Compound & Space group & System & Functional & Remark & Result \\
\hline
orthorhombic Ti₂PoO₆ & Pbcn & gap: own, wavelength: 589, thickness: 500 & r2SCAN with independent particles and r2SCANh's gap, where absorption reaches 1 per μm & by direct transitions alone, 0.13 eV above the indirect gap & photon energy at which the absorption coefficient reaches 1 μm⁻¹ 3.84 eV \\
Li2FeRhO4 & Imma & gap: HSE06, wavelength: 193, thickness: 500 & r2SCAN+U with independent particles and HSE06's gap, where absorption reaches 1 per μm & - & photon energy at which the absorption coefficient reaches 1 μm⁻¹ 2.36 eV \\
defect chalcopyrite zinc aluminum telluride & - & gap: HSE06, wavelength: 193, thickness: 500 & r2SCAN with independent particles and HSE06's gap, where absorption reaches 1 per μm & - & photon energy at which the absorption coefficient reaches 1 μm⁻¹ 2.59 eV \\
CrVO4 & Pmn21 & gap: HSE06, wavelength: 193, thickness: 500 & r2SCAN+U with independent particles and HSE06's gap, where absorption reaches 1 per μm & by direct transitions alone, 0.27 eV above the indirect gap & photon energy at which the absorption coefficient reaches 1 μm⁻¹ 2.03 eV \\
orthorhombic LiCaBr₃Cl₂ & Pnma & gap: HSE06, wavelength: 589, thickness: 500 & r2SCAN with independent particles and HSE06's gap, where absorption reaches 1 per μm & - & photon energy at which the absorption coefficient reaches 1 μm⁻¹ 2.96 eV \\
tetragonal LiTiMoO₄ & P4₁22 & - & r2SCAN+U with independent particles and r2SCAN+U's gap, where absorption reaches 1 per μm & - & photon energy at which the absorption coefficient reaches 1 μm⁻¹ 2.35 eV \\
FeMoO4 & P-1 & gap: own, wavelength: 633, thickness: 200 & r2SCAN+U with independent particles and r2SCAN+U's gap, where absorption reaches 1 per μm & by direct transitions alone, 0.12 eV above the indirect gap & photon energy at which the absorption coefficient reaches 1 μm⁻¹ 1.40 eV \\
cubic iridium monoboride & F4̄3m & - & an independent-particle absorption spectrum (r2SCAN, shifted to G0W0's gap) & - & photon energy at which the absorption coefficient reaches 1 μm⁻¹ 0.47 eV; calculated energy of the absorption threshold above the fundamental gap 0.00 eV; Δn(589 nm) 0.000; refractive index at 589 nm 3.90 \\
gamma-GeTe & Pnma & - & r2SCAN+rVV10 with independent particles and HSE06's gap, where absorption reaches 1 per μm & by direct transitions alone, 0.09 eV above the indirect gap & photon energy at which the absorption coefficient reaches 1 μm⁻¹ 0.67 eV \\
orthorhombic Ca₂AgO₃ & Aem2 & - & r2SCAN with independent particles and HSE06's gap, where absorption reaches 1 per μm & by direct transitions alone, 0.03 eV above the indirect gap & photon energy at which the absorption coefficient reaches 1 μm⁻¹ 1.04 eV \\
orthorhombic Mn₅TiO₁₂ & Cmmm & gap: HSE06, wavelength: 193, thickness: 500 & r2SCAN with independent particles and HSE06's gap, where absorption reaches 1 per μm & - & photon energy at which the absorption coefficient reaches 1 μm⁻¹ 2.06 eV \\
FeMoO3 & C2/m & - & r2SCAN+U with independent particles and r2SCAN+U's gap, where absorption reaches 1 per μm & by direct transitions alone, 0.41 eV above the indirect gap & photon energy at which the absorption coefficient reaches 1 μm⁻¹ 1.40 eV \\
rhombohedral ordered Sn₀.₇₅Ge₀.₂₅S & R3 & gap: HSE06, wavelength: 1000, thickness: 500 & r2SCAN with independent particles and HSE06's gap, where absorption reaches 1 per μm & by direct transitions alone, 0.12 eV above the indirect gap & photon energy at which the absorption coefficient reaches 1 μm⁻¹ 2.01 eV \\
KInBr2 & P21/m & gap: HSE06, wavelength: 589, thickness: 500 & r2SCAN+rVV10 with independent particles and HSE06's gap, where absorption reaches 1 per μm & - & photon energy at which the absorption coefficient reaches 1 μm⁻¹ 1.53 eV \\
orthorhombic ordered Cd₀.₅Zn₀.₅As₂ & F222 & - & r2SCAN with independent particles and HSE06's gap, where absorption reaches 1 per μm & by direct transitions alone, 0.55 eV above the indirect gap & photon energy at which the absorption coefficient reaches 1 μm⁻¹ 1.69 eV \\
monoclinic CaYCrTcO₆ & P2₁ & - & r2SCAN+U with independent particles and r2SCAN+U's gap, where absorption reaches 1 per μm & by direct transitions alone, 0.89 eV above the indirect gap & photon energy at which the absorption coefficient reaches 1 μm⁻¹ 2.30 eV \\
monoclinic Si₃F₁₀ & Pm & gap: HSE06, wavelength: 589, thickness: 500 & r2SCAN with independent particles and HSE06's gap, where absorption reaches 1 per μm & - & photon energy at which the absorption coefficient reaches 1 μm⁻¹ 3.13 eV \\
monoclinic Li₂Tl₁₂TiNb₆O₂₄ & C2/m & - & r2SCAN with independent particles and HSE06's gap, where absorption reaches 1 per μm & - & photon energy at which the absorption coefficient reaches 1 μm⁻¹ 3.51 eV \\
Mg2TeS & R3m & - & r2SCAN+rVV10 with independent particles and HSE06's gap, where absorption reaches 1 per μm & 1.07 eV above the gap & photon energy at which the absorption coefficient reaches 1 μm⁻¹ 3.42 eV \\
orthorhombic K₂MgTe₂ & Ibam & - & r2SCAN+rVV10 with independent particles and HSE06's gap, where absorption reaches 1 per μm & by direct transitions alone, 0.18 eV above the indirect gap & photon energy at which the absorption coefficient reaches 1 μm⁻¹ 3.44 eV \\
Mg2BeP2 & P63/mmc & - & r2SCAN with independent particles and G0W0's gap, where absorption reaches 1 per μm & by direct transitions alone, 1.28 eV above the indirect gap & photon energy at which the absorption coefficient reaches 1 μm⁻¹ 3.32 eV \\
double perovskite Ca₂FeOsO₆ & - & - & r2SCAN+U with independent particles and r2SCAN+U's gap, where absorption reaches 1 per μm & by direct transitions alone, 0.53 eV above the indirect gap & photon energy at which the absorption coefficient reaches 1 μm⁻¹ 1.57 eV \\
monoclinic Ti₂SnO₆ & C2/c & gap: HSE06, wavelength: 2000, thickness: 500 & r2SCAN with independent particles and HSE06's gap, where absorption reaches 1 per μm & by direct transitions alone, 0.13 eV above the indirect gap & photon energy at which the absorption coefficient reaches 1 μm⁻¹ 4.37 eV \\
HgZnSi2As4 & Pc & gap: own, wavelength: 1064, thickness: 500 & r2SCAN with independent particles and HSEsol's gap, where absorption reaches 1 per μm & - & photon energy at which the absorption coefficient reaches 1 μm⁻¹ 1.74 eV \\